Ta₂Nb₂CN₃ (#38) by MACE-MPA-0 (machine-learned potential) => E_f -0.9 eV/atom
ordered Si₀.₇₅Ge₀.₂₅O₂ (#1) by MACE-MPA-0+D3(BJ) (machine-learned potential) => E_f -2.7 eV/atom
Tl2PtBr2Cl4 (I4/mmm) by DFT-PBEsol => E_f -0.8 eV/atom
Ag₂CuSiTe₄ (#121) by vdW-DF-cx (remark: doubtful: it includes the strain energy of another functional's geometry) => E_f 0.0 eV/atom
Pd₅In (#123) by r2SCAN+SOC => E_f -0.2 eV/atom
MgZn₂Te₃ (#31) by DFT-r2SCAN => E_f -0.7 eV/atom
Zr₂TiCu (#123) by DFT-HSE06 => E_f 0.0 eV/atom
Zr₂NbVN₄ (#25) by DFT-PBEsol => E_f -1.5 eV/atom
Lu₂C₃N₆ (#155) by DFT-r2SCAN => E_f -0.9 eV/atom
MgZnRh₂N₂ (#123) by AM05 (remark: doubtful: it includes the strain energy of another functional's geometry) => E_f 0.0 eV/atom
HfPdAuGa (#216) by DFT-HSE06 (remark: doubtful: it includes the strain energy of another functional's geometry) => E_f -0.7 eV/atom
InGa3AsSb3 (R3m) by DFT-HSE06 => E_f -0.2 eV/atom
In6BAs7 (R3m) by r2SCAN+D3(BJ)-ATM => E_f -0.2 eV/atom
Ag2GaBSe4 (I-4) by DFT-PBEsol => E_f -0.2 eV/atom
Ca₂AgInS₄ (#8) by DFT (LDA) (remark: doubtful: it includes the strain energy of another functional's geometry) => E_f -1.2 eV/atom
Zr₂VC₃ (#164) by mBEEF => E_f -0.7 eV/atom
CaCdBi (I4/mmm) by PET-OMAD-S (machine-learned potential) => E_f -0.5 eV/atom
V₂Ru₃In (#123) by AM05 => E_f -0.2 eV/atom
Cs₂OsZnC₆N₆ (#225) by DFT-r2SCAN => E_f -0.3 eV/atom
Hg₄ZnSe₂Te₃ (#160) by rev-vdW-DF2 => E_f -0.2 eV/atom
WRu₃Cu₂ (#123) by DFT-r2SCAN => E_f 0.3 eV/atom
La₂PtCuC (#123) by vdW-DF (remark: doubtful: it includes the strain energy of another functional's geometry) => E_f -0.4 eV/atom
Li5Br4F (R-3m) by LAK (remark: doubtful: it includes the strain energy of another functional's geometry) => E_f -2.0 eV/atom
Mn2GeSiAs4 (I-4) by LAK (remark: not the ground state; doubtful: it includes the strain energy of another functional's geometry) => E_f -0.2 eV/atom